Compound  Space group  Theory  Result
rhombohedral GaFe  R-3m  DFT (r2SCAN)  magnetic moment per atom 1.18 Bohr magnetons per atom
tetragonal Al2GeTe  I-42d  r²SCAN's bands fitted to HSE06's (with spin-orbit coupling)  HSE06+SOC band gap of the bands used 1.47 eV
hexagonal ScCs6S4  P63mc  r²SCAN+rVV10  reflectance difference between polarizations at 633 nm 3 points
In4SnTe7  Pmn21  hybrid DFT (HSE06)  theoretical band gap 1.53 eV